formula  symmetry  theory  calculated band gap E_g [eV]
SbAsSe3  P21/c  HSE06  1.76
Sr7Hf(BO3)6  R-3  HSE06  5.99